DFT results

Compound & System & Theory & Remark & Result \\
\hline
molybdenum atom replacing aluminum at the Σ3 [1-10](111) symmetric tilt grain boundary in RhAl of CsCl type & substituting on the most compressed Al site, one solute atom per 0.61 nm² & r2SCAN meta-GGA & not checked against measurements & ΔE$_{seg}$ from a substitutional site in bulk RhAl (negative = attractive) -0.27 eV \\
Co substituting for Al at the coincidence interface of RhAl(110) with O-terminated α-quartz SiO2(0001) & one solute atom per 1.25 nm², matched at 10:6 surface cells, rotated by 0°, SiO2 strained by 0.9% and -1.1% & r2SCAN meta-GGA & not checked against measurements; an idealized interface, with no sites tried inside the SiO2; the partner has distorted & energy of the solute at its most stable segregation site minus that on a substitutional site in bulk RhAl 0.45 eV \\